huntite-type LaFe3(BO3)4, (11-23) slab, outermost layer O, subsurface a half-occupied layer of O, La (out of LaO), a half-occupied layer of B, a half-occupied layer of O, O, BO, a half-occupied layer of Fe, O (out of 3 O) and O, from the bulk band edges
functional: DFT-HSE06
valence band maximum below the vacuum level: 7.30 eV

CuAu-I ordered InGaAs2 (space group #115), (0 0 1) slab, outermost layer a half-occupied layer of Ga, subsurface As, from the bulk band edges
functional: DFT-HSE06
valence band maximum below the vacuum level: 5.00 eV

Ga3BN4 (space group #8), (0 1 0) slab, outermost layer Ga3BN4, subsurface Ga3BN4, from the bulk band edges
functional: DFT-HSE06
valence band maximum below the vacuum level: 5.88 eV

NaCaMn2(HPO4)2(PO4) (space group #15), (0 1 0) slab, outermost layer Na, subsurface a half-occupied layer of H4O4 and 2 O, from the bulk band edges
functional: DFT-HSE06
valence band maximum below the vacuum level: 6.36 eV